Calculated properties

Compound & Method & Remark & Standard deviation over sites of the Fermi level, counted upwards from the conduction band minimum, at which the ion takes two electrons and parts into a neutral O vacancy and a distant ion (charge +1) [eV] \\
\hline
chlorine-on-oxygen substitutional defect in InGaZnO$_4$ (amorphous, low density, 4.75 g/cm³) & r2SCAN & a learned potential made the glass; not checked against measurements; the sites that gave a value needn't be typical & 0.23 \\
Cl on O's site in amorphous In-Ga-Zn oxide (In:Ga:Zn = 2:1:2) & DD-PBE0 & a learned potential made the glass; not checked against measurements; some of the neutral vacancies are shallow in r2SCAN, and may ionise in a larger cell & 0.28 \\
F on O's site in amorphous In-Ga oxide (In:Ga = 1:5) & HSE06 (relaxed in HSE06) & a learned potential made the glass; not checked against measurements & 0.22 \\
Cl_O defect in a-In-Ga-Zn-O with a cation ratio of In:Ga:Zn = 3:1:1 & HSE06 (relaxed in HSE06) & a learned potential made the glass; not checked against measurements; some of the neutral vacancies are shallow in r2SCAN, and may ionise in a larger cell & 0.38 \\